Computed values

TaNi4Zn5 (P4/mmm) | DFT-r2SCAN | Ta 5d contribution to N(EF) in states per eV per Ta atom: 0.84 | Ni 3d contribution to N(EF) in states per eV per Ni atom: 0.66 | Zn 3d contribution to N(EF) in states per eV per Zn atom: 0.013
CrIr8 (I4/mmm) | DFT-r2SCAN | calculated band-gap energy (incl. SOC): 0.00 eV
SrErNpO6 (P-31c) | DFT-r2SCAN (remark: 4f levels left out) | calculated minimum vertical gap between the valence and conduction bands: 1.54 eV | calculated band-gap energy (incl. SOC): 1.15 eV | calculated direct band gap with SOC: 1.20 eV
BaNiCo2F8 (P-1) | r2SCAN+U | maximum local spin magnetic moment μ_spin within a sphere: 2.57 μ_B